Computed values

formula & symmetry & method & highest polar longitudinal frequency [cm-1] \\
\hline
La3AgSnSe7 & #173 & r2SCAN and r2SCAN+rVV10 & 270 \\
InAlIrO6 & #163 & r2SCAN and HSE06 & 746 \\
SrMnSeO6 & P312 & r2SCAN+U and HSE06 & 746 \\
SiP2O7 (silicon pyrophosphate) & #176 & r²SCAN & 1292 \\